Computed values

According to r2SCAN+rVV10, an isolated slab with 6 metal-atom layers built from bulk non-polar Pbcn Hf0.5Zr0.5O2 in the (100) orientation (indexed on a 4.9 × 5.7 × 5.2 Å cell, Hf and Zr in alternate planes, at +1.5% biaxial strain, bare) (remark: not checked against measurements) has an effective co-ordination number of cation layer 1, counting inwards from each face and averaging the two of 4.6, an effective co-ordination number of cation layer 2, counting inwards from each face and averaging the two of 5.9 and an effective co-ordination number of cation layer 3, counting inwards from each face and averaging the two of 5.9.

According to r2SCAN+rVV10, an unsupported 7-cation-layer (001) slab cleaved from ferroelectric o-ZrO2 (Pca21) (polar axis c, bare, faces named by its polarization as cut) (remark: not checked against measurements; the film left that phase as it relaxed, and what it became depends on the search) has an effective coordination number in cation layer 1, counted from the positively polarized surface of 4.7, an effective coordination number in cation layer 2, counted from the positively polarized surface of 5.8, an effective coordination number in cation layer 3, counted from the positively polarized surface of 6.3, an effective coordination number in cation layer 4, counted from the positively polarized surface of 6.5, an effective coordination number in cation layer 5, counted from the positively polarized surface of 6.5 and an effective coordination number in cation layer 6, counted from the positively polarized surface of 6.2.

According to r2SCAN+rVV10, a free-standing (100) film of 6 cation layers cut from α-PbO2-type (Pbcn) TiO2 (indexed on a 4.5 × 5.5 × 4.9 Å cell, bare) (remark: not checked against measurements) has an effective co-ordination number of cation layer 1, counting inwards from each face and averaging the two of 4.5, an effective co-ordination number of cation layer 2, counting inwards from each face and averaging the two of 5.8 and an effective co-ordination number of cation layer 3, counting inwards from each face and averaging the two of 5.7.

At the r2SCAN+rVV10 level, the 5-cation-layer α-Ga2O3(0001) slab (corundum, R-3c) in vacuum (indexed on a 5.0 × 5.0 × 13.4 Å cell, bare) (remark: not checked against measurements) shows an effective co-ordination number of cation layer 1, counting inwards from each face and averaging the two of 4.3, an effective co-ordination number of cation layer 2, counting inwards from each face and averaging the two of 5.9 and an effective co-ordination number of cation layer 3, counting inwards from each face and averaging the two of 5.6.

At the r2SCAN+rVV10 level, an isolated slab with 5 metal-atom layers built from bulk non-polar Pbcn HfO2 in the (111) orientation (indexed on a 4.9 × 5.7 × 5.2 Å cell, at -3% biaxial strain, bare) (remark: not checked against measurements; the film left that phase as it relaxed, and what it became depends on the search) shows an effective co-ordination number of cation layer 1, counting inwards from each face and averaging the two of 5.5, an effective co-ordination number of cation layer 2, counting inwards from each face and averaging the two of 6.5 and an effective co-ordination number of cation layer 3, counting inwards from each face and averaging the two of 6.4.

At the r2SCAN+rVV10 level, free-standing wz-GaN(11-20) (bulk space group P6_3mc, thickness of 10 cation layers) (with 1 H2O taken up on each face per 29 Å² cell) (remark: not checked against measurements) shows an effective co-ordination number of cation layer 1, counting inwards from each face and averaging the two of 3.4, an effective co-ordination number of cation layer 2, counting inwards from each face and averaging the two of 4.0, an effective co-ordination number of cation layer 3, counting inwards from each face and averaging the two of 4.0, an effective co-ordination number of cation layer 4, counting inwards from each face and averaging the two of 4.0 and an effective co-ordination number of cation layer 5, counting inwards from each face and averaging the two of 4.0.

At the r2SCAN+rVV10 level, a free-standing (11-20) film of 10 cation layers cut from wurtzite (P63mc) AlN (with 1 NH3 taken up on each face per 27 Å² cell) (remark: not checked against measurements) shows an effective co-ordination number of cation layer 1, counting inwards from each face and averaging the two of 3.5, an effective co-ordination number of cation layer 2, counting inwards from each face and averaging the two of 4.0, an effective co-ordination number of cation layer 3, counting inwards from each face and averaging the two of 4.0, an effective co-ordination number of cation layer 4, counting inwards from each face and averaging the two of 4.0 and an effective co-ordination number of cation layer 5, counting inwards from each face and averaging the two of 4.0.

At the r2SCAN+rVV10 level, a free-standing α-PbO2-type (Pbcn) SnO2(100) slab with 6 cation layers (indexed on a 4.7 × 5.7 × 5.2 Å cell, bare) (remark: not checked against measurements) shows an effective co-ordination number of cation layer 1, counting inwards from each face and averaging the two of 4.9, an effective co-ordination number of cation layer 2, counting inwards from each face and averaging the two of 5.9 and an effective co-ordination number of cation layer 3, counting inwards from each face and averaging the two of 6.0.